DFT results

Ni₇Li₄Cu in Pm | r2SCAN meta-GGA | formation energy from the elements: 0.0 eV/atom
ordered Zr₁.₅Ti₁.₅TaN in Fmmm | r2SCAN meta-GGA | formation energy from the elements: -0.8 eV/atom